Calculated properties

compound & space group & case & theory & bulk modulus [GPa] \\
\hline
LaIrCu & Imma & - & MACE-MPA-0 (machine-learned potential) & 113 \\
B$_3$N$_2$P & I$\bar{4}$m2 & - & DFT (PBEsol) & 275 \\
Ru$_2$NiCu & R$\bar{3}$m & - & PET-OMat-S (machine-learned potential) & 219 \\
TiMo$_3$S$_4$Te$_4$ & P3m1 & - & HSE06+D3(BJ) & 62 \\
ScBr$_2$I & C2/m & - & rVV10 & 18 \\
Hg3SSeTe & P3m1 & - & PET-OMat-S (machine-learned potential) & 40 \\
MgScB$_4$ & Pmma & 2 + 2 superlattice & DFT (PBEsol) & 176 \\
Mg2Zn3O5 & R3m & - & DFT (PBEsol) & 134 \\